{"formula": "Ni at the Σ7 (321)[-111] symmetric tilt grain boundary in bcc Mo", "case": "substituting for Mo, 1.08 solute atoms per nm²", "xc": "r²SCAN", "shortest Ni-Mo distance [Å]": 2.46, "Bader charge of the Ni solute [e]": -0.66, "expansion normal to the boundary, relative to the clean one [Å]": -0.09}
{"formula": "adsorbate-free Al(111)", "case": "Cl atom (bonded to Al of the surface) of the adsorbed product of the step WCl5 → WCl4* + Cl*, surface coverage 0.91 nm⁻²", "xc": "PBEsol ΔSCF on r²SCAN+rVV10 geometries", "remark": "not checked against measurements; the product may have lower forms", "core-level Cl 2p3/2 binding-energy shift (relative to Cl bonded to H in gaseous HCl, after adding the adsorbate-free surface's work function) [eV]": -5.18}
{"formula": "gas-phase dissociative electron attachment e⁻ + TaCl4(Me-amd) → TaCl3(Me-amd)⁻ + Cl", "case": "Me-amd: N,N'-dimethylacetamidinato", "xc": "r²SCAN-D4//ωB97X-D3(BJ)", "remark": "not checked against measurements; a ground state's spin is unsure", "thermochemical threshold energy at 0 K [eV]": 2.97}
{"formula": "single Na adatom on F-terminated Si(111) (one F per surface Si atom)", "xc": "r²SCAN+rVV10", "remark": "this method missed its lab check on metal adatoms; may depend on the cell and k-mesh; an idealized termination", "adsorption energy from the free atom (negative if bound) [eV]": -2.417}
{"formula": "Ge4SeS3", "sg": "P-1", "case": "Ba on Ge's site, an ordered alloy, on the 2i site with 3 S neighbours at a mean 2.44 Å", "xc": "HSE", "distance from the Ba atom to its nearest neighbour, S (charge 0) [Å]": 3.00, "displacement of the Ba atom from the lattice site (charge 0) [Å]": 0.50}
{"formula": "aluminium nitride", "sg": "P63mc", "case": "Mg_i at the mixed-type threading dislocation (b = a+c), slip vector 1/3⟨11-23⟩, slip plane (1-100), line sense [0001], minimum-energy core found, single defect in a cell 10.0 Å long along the line", "xc": "HSE06 on r²SCAN geometries", "remark": "not checked against measurements", "most stable charge state (at the core, Fermi level at mid-gap) [e]": 0.00, "most stable charge state (in the bulk, Fermi level at mid-gap) [e]": 2, "transition level above the bulk valence band (+2/+1, at the core) [eV]": 1.89, "transition level above the bulk valence band (+1/0, at the core) [eV]": 1.98, "transition level above the bulk valence band (0/-2, at the core) [eV]": 3.61, "transition level above the bulk valence band (+2/0, in the bulk) [eV]": 4.67}
{"formula": "the reaction CH3CH2I* → CH3CHI* + H* on Rh(111) precovered with 5.0 I per nm²", "case": "1.01 nm² cell", "xc": "harmonic transition-state theory on r²SCAN+rVV10//rev-vdW-DF2", "remark": "the same calculation in rev-vdW-DF2 missed its lab check on clean surfaces' barriers; the slab's lower magnetic state isn't used", "log10 of the forward rate constant in s⁻¹ (200 °C)": 2.9, "log10 of the forward rate constant in s⁻¹ (300 °C)": 4.6, "log10 of the forward rate constant in s⁻¹ (400 °C)": 5.7, "log10 of the backward rate constant in s⁻¹ (300 °C, per site at unit coverages)": 6.2, "log10 of the reaction probability per collision from the gas (300 °C, if the layer doesn't block it)": -6.2}
{"formula": "wolfram", "sg": "Pm-3n", "case": "Hf_W defect, most favorable crystallographically distinct site", "xc": "r²SCAN", "Bader charge of Hf [e]": 1.33, "magnetic moment of Hf [μB]": 0, "relaxation volume [Å³]": 3.8, "shortest Hf-W distance [Å]": 2.59}
{"formula": "amorphous In-Ga-Zn oxide (In:Ga:Zn = 2:1:3)", "case": "O atom (of a hydroxyl; neighbours Zn at 2.01 Å (which has 5 O), Zn at 2.01 Å (4 O), Zn at 2.02 Å (4 O); H at 0.971 Å; 0.97 Å from the defect) at interstitial H (charge +1; as a hydroxyl; nearest metals Zn at 2.2 Å, Zn at 2.4 Å, Zn at 2.4 Å, Zn at 2.5 Å and Zn at 3.2 Å)", "xc": "HSE06 ΔSCF on r²SCAN geometries", "remark": "a learned potential made the glass; includes a lasting rearrangement of the glass; without the cell's charged background, about 0.2 eV higher per unit of positive charge", "core-level O 1s binding-energy shift (relative to its element's mean in the defect-free film) [eV]": 1.42}
{"formula": "B4 zinc(II) oxide", "case": "Pt_Zn defect, charge state -1, 1 unpaired electron, off-center Pt, free-carrier scattering neglected, defect concentration 1×10²⁰ cm⁻³", "xc": "PBEsol (partly with r²SCAN force constants) + T-matrix and Boltzmann transport", "remark": "the same calculation in r2SCAN missed its lab check on dopants that give free carriers; the defect's scattering is probably a little low; leaves out scattering by the defect's spin or reorientation", "mean phonon-defect scattering rate (1.5 THz) [ns⁻¹]": 33, "mean phonon-defect scattering rate (2 THz) [ns⁻¹]": 100, "mean phonon-defect scattering rate (3 THz) [ns⁻¹]": 74, "mean phonon-defect scattering rate (4 THz) [ns⁻¹]": 67}
{"formula": "O-precovered Ru(0001) (11.8 O per nm²) with adsorbed CH2OH", "case": "surface cell area 1.02 nm²", "xc": "RPBE//rev-vdW-DF2", "remark": "the same calculation in rev-vdW-DF2 missed its lab check on clean surfaces", "formation energy (against CH4(g), H2O(g) and H2(g)) [eV]": 2.06, "change in adsorption energy from the clean surface (positive if weaker) [eV]": 0.36}
{"formula": "amorphous oxide of Ga and Zn in the atomic ratio 2:1", "case": "Ga atom (neighbours O at 1.87, 1.89 and 1.93 Å; nearest metal Ga at 2.98 Å; 3.31 Å from the defect) with the most spin in its sphere at an O vacancy holding one H (charge 0; as H on metal; the missing O was bonded to 2 Ga and 1 Zn; nearest metals Ga at 1.8 Å, Ga at 1.9 Å, Zn at 3.3 Å, Ga at 3.3 Å and Ga at 3.3 Å)", "xc": "LAK on r²SCAN geometries", "remark": "a learned potential made the glass; the structure isn't a minimum in HSE06; it may ionize in a larger cell; this form is never the stable one in HSE06", "net s spin on the atom (in its PAW sphere) [electrons]": 0.164, "net p spin on the atom (in its PAW sphere) [electrons]": 0.094, "net d spin on the atom (in its PAW sphere) [electrons]": 0.002}
{"formula": "pyridine adsorbed on a free monolayer of MoSe2", "case": "adsorbed as the whole molecule, 0.66 per square nanometre", "xc": "HSE06-D3//r²SCAN+rVV10", "remark": "not checked against measurements", "adsorption energy (negative if bound) [eV]": -0.67}
{"formula": "4H-carborundum", "case": "Si_C–C_Si center, 4H polytype, charge +1, spin 1/2, on the hexagonal site of C and the quasi-cubic site of Si, about Cs symmetry, nucleus: Si with 3 C at 1.86 to 1.87 Å and 1 Si at 2.21 Å, 2.21 Å from the atom with the most spin", "xc": "HSE", "remark": "the isotropic part lacks core polarization", "principal ²⁹Si hyperfine value (smallest in size) [MHz]": 9.46, "principal ²⁹Si hyperfine value (middle in size) [MHz]": 9.76, "principal ²⁹Si hyperfine value (largest in size) [MHz]": 11.1}
{"formula": "wurtzite gallium(III) nitride", "sg": "P63mc", "case": "Ru_i defect, charge +1, spin 1/2, about Cs symmetry, nucleus: Ga with 4 N at 1.93 to 1.95 Å, 3.93 Å from the atom with the most spin", "xc": "DD-PBE0 on HSE06 geometries", "remark": "this charge is never the stable one", "quadrupole coupling eQVzz/h of ⁶⁹Ga [MHz]": -5.61, "net spin on the atom (in its Voronoi cell) [electrons]": 0.010}
{"formula": "diffusion of the Si self-interstitial along the (211) twin boundary in C11b WSi2", "xc": "r²SCAN", "remark": "not checked against measurements", "segregation energy from the same defect in bulk WSi2 (negative if bound) [eV]": -3.85}
{"formula": "surface-fluorinated monoclinic HfO2(001) bearing 7.6 bridging fluorine atoms per square nanometer", "case": "O atom (bonded to Ru; one of 3 alike) of intact adsorbed RuO4, surface coverage 0.95 nm⁻²", "xc": "r²SCAN on r²SCAN+rVV10 geometries", "remark": "one of several forms of this termination; the surface is metastable, as it has a lower form; less sure, as electrons probably drifted into a level that the hole pulls down", "Bader charge of O (with the core hole, counting its charge) [e]": -0.35, "adsorbate's gain of Bader electrons with the core hole (which overstates the charge transfer)": 0.49}
{"formula": "amorphous phase of HfSiO4", "case": "reaction Hf-O + CH3OH → Hf-OCH3 + H-O of one molecule with one Hf-O bond, scission of a representative 2.02 Å bond, with 6 O around the attacked hafnium and 3 Hf around the leaving oxygen, whose other bonds lie 113° and 147° from it", "xc": "r²SCAN+rVV10", "remark": "barely checked against measurements; a learned potential made the glass; other bonds change too; probably about 0.2 eV too low, to judge by coupled cluster on molecules; the search is unsure in glasses with a metal; the attacked bond doesn't fully break", "transition-state energy (relative to the free gas and the empty glass) [eV]": 0.85}
{"formula": "densified amorphous SiO2", "case": "reaction Si-O + NH3 → Si-NH2 + H-O of one molecule with one Si-O bond, at one 1.63 Å bond picked for a low product, with the attacked Si bonded to 4 O, and the leaving O to 2 Si at an angle of 138° to the bond, at the transition state", "xc": "r²SCAN+rVV10", "remark": "the glass is a bond-switching model", "imaginary wavenumber with the rest of the glass held still [cm-1]": 92, "distance from the attacked Si to the leaving O [Å]": 3.05, "distance from the attacked Si to the molecule's N [Å]": 1.79, "distance from the molecule's N to the transferred H [Å]": 1.05, "distance from the leaving O to the transferred H [Å]": 1.86}
{"formula": "single zinc solute atom on a substitutional site 1.8 Å below the (100) surface of copper", "xc": "BEEF-vdW on rescaled rev-vdW-DF2 geometries", "remark": "the same calculation in rev-vdW-DF2 missed its lab check on pure metals", "substitution energy (Zn taken from solid Zn, Cu returned to solid Cu) [eV]": -0.19, "segregation energy (from the like site 5.4 Å deep, negative if this site is favored) [eV]": 0.05}
{"formula": "a-Al2O3 on a-In3GaZn2O8", "case": "Al atom (bonded to 4 O at 1.78 to 1.89 Å; 1.9 Å from the defect's centre; 2.9 Å into the amorphous Al2O3 from the interface) at an O vacancy (charge 0; 3.3 Å into the amorphous Al2O3 from the interface) in a stack", "xc": "r²SCAN ΔSCF on HSE06 geometries", "remark": "atoms' shifts narrowly missed their lab check; one small model of the interface; the frozen core made Al's shifts 12% off in test molecules", "core-level Al 2p binding-energy shift (relative to the mean line inside the amorphous Al2O3 without the defect) [eV]": -0.57}
{"formula": "clean NiSi(010) slab (Miller indices referred to the Pnma cell with b shortest)", "case": "Ta atom (bonded to 5 N) of intact adsorbed Ta(NMe2)5, surface coverage 0.44 nm⁻²", "xc": "PBEsol ΔSCF on r²SCAN+rVV10 geometries", "remark": "not checked against measurements; the thin slab distorts; the surface is metastable, as it has a lower form; at best metastable, as a reacted form is lower; less sure for a transition metal in a compound", "core-level Ta 4f7/2 binding-energy shift (relative to Ta bonded to 5 N in gaseous Ta(NMe2)5, after adding the adsorbate-free surface's work function) [eV]": 0.58}
{"formula": "pristine (110) surface of rutile TiO2", "case": "ordered monolayer of the carboxylic acid C13H10O2 (R-COOH → RCOO* + H*, R = biphenyl-4-yl, H* on a surface anion), 2.61 molecules per square nanometre, with 1 in the computational cell", "xc": "BEEF-vdW on rev-vdW-DF2 geometries", "remark": "this kind of calculation missed its lab check; sensitive to the slab's thickness; such changes were mostly too negative", "change in work function on coating (the step in the vacuum level, with no band bending) [eV]": -1.38}
{"formula": "amorphous Al2O3 film surface carrying 7.2 fluorine atoms per nm²", "case": "ligand transfer F* + Zn(C2H5)2 → C2H5* + ZnF(C2H5), which hands C2H5 to a top Al atom (originally bonded to 2 O and 2 F), 1.11 nm² surface cell", "xc": "rev-vdW-DF2//r²SCAN+rVV10", "remark": "not checked against measurements; one patch of a glass that a learned potential made; the surface is metastable, as it has a lower form", "adsorption energy before reaction (negative if bound) [eV]": -0.61, "reaction energy (from the separated reactants to the separated products) [eV]": 0.57, "reaction energy (from the separated reactants to the adsorbed products, before desorption) [eV]": -0.37, "desorption energy of the gaseous product [eV]": 0.95}